Simulation summary

solid Ti(C7H9N)Br4 (C7H9N has SMILES Cc1cccc(C)n1), molecular C2 phase with a 2-formula-unit primitive cell | rev-vdW-DF2 | density: 2.480 g/cm³ | lattice constant along the unique axis: 9.838 Å | lowest optical phonon wavenumber at Γ: 21 cm-1
solid C2H8GeO (SMILES CO[CH2][GeH3]), molecular crystal, space group Pna21, 8 formula units per primitive cell, hypothetical packing copied from the Si analogue | rev-vdW-DF2 | density: 1.654 g/cm³ | shortest lattice constant: 4.523 Å | middle lattice constant: 7.240 Å | longest lattice constant: 29.615 Å
tetragonal P42/nmc ZrO2 with Sc substituting 18.8% of the cation sites and charge-compensating vacancies on 4.69% of the O sites, 0 GPa, Zr26Sc6O61 quasirandom supercell, single configuration | r²SCAN+rVV10 | density: 5.712 g/cm³ | effective polar phonon frequency: 271 cm-1
monoclinic (P21/c) Hf0.5Zr0.5O2 with Be on 3.12% of the cation sites and compensating vacancies on 1.56% of the O sites, clamped to the polar phase's (111) plane at -2% biaxial strain, in its own lowest orientation, one quasi-random Zr16Hf15BeO63 cell | r²SCAN+rVV10 (remark: the monoclinic phase is strongly distorted) | density: 7.791 g/cm³ | effective polar phonon frequency: 310 cm-1
HfN [Fm-3m], randomly placed C atoms on N sites, 12.0 per 100 lattice sites, or 24% of the N sites | GGA-PBEsol | density: 13.8 g/cm³ | volume change from the perfect crystal with as many sites (uncertain by 0.5 points or more): 2.0 %
solid-state FeRu2(CO)12, molecular crystal, space group Aea2, 4 formula units per primitive cell | rev-vdW-DF2 | density: 2.390 g/cm³ | shortest lattice constant: 11.639 Å | middle lattice constant: 12.754 Å | longest lattice constant: 22.248 Å
tetragonal (P42/nmc) Hf0.5Zr0.5O2 with Sc on 6.25% of the cation sites and compensating vacancies on 1.56% of the O sites, clamped to the polar phase's (111) plane at +2% biaxial strain, in its own lowest orientation, one quasi-random Hf15Zr15Sc2O63 cell | r²SCAN+rVV10 (remark: the tetragonal cell is distorted, and is tetragonal only on average) | density: 7.915 g/cm³ | effective polar phonon frequency: 240 cm-1
HfO2 (polar orthorhombic, Pca2_1) co-doped with Gd on 6.25% and Sc on 6.25% of cation sites, with charge-compensating vacancies on 3.12% of the O sublattice, 0 GPa, Hf28Gd2Sc2O62 quasirandom supercell, single configuration | r²SCAN+rVV10 | density: 9.884 g/cm³ | effective polar phonon frequency: 302 cm-1
solid Ru(C5H4Me)2, molecular solid, space group: P21/c, formula units per primitive cell: 4, packing: hypothetical, from the Fe analog | rev-vdW-DF2 | density: 1.764 g/cm³ | lattice constant along the unique axis: 7.632 Å | lowest optical phonon wavenumber at Γ: 26 cm-1
polar orthorhombic (Pca21) HfO2 with Ca on 3.12% of the cation sites and compensating vacancies on 1.56% of the O sites, (001) film at +2% biaxial strain, one quasi-random Hf31CaO63 cell | r²SCAN+rVV10 | density: 9.978 g/cm³ | effective polar phonon frequency: 283 cm-1
tetragonal P42/nmc ZrO2 with Ga substituting 6.25% of the cation sites and charge-compensating vacancies on 1.56% of the O sites, εxx = εyy = -3% referred to the polar phase's (001) plane, this phase's own lowest-energy orientation, one SQS realization, Zr30Ga2O63 | r²SCAN+rVV10 | density: 6.151 g/cm³ | effective polar phonon frequency: 246 cm-1
Pca2₁ Hf0.5Zr0.5O2 with 6.25% Ga on cation sites, compensated by vacancies on 1.56% of O sites, 0 GPa, Hf15Zr15Ga2O63 quasirandom supercell, single configuration | r²SCAN+rVV10 | density: 8.082 g/cm³ | effective polar phonon frequency: 291 cm-1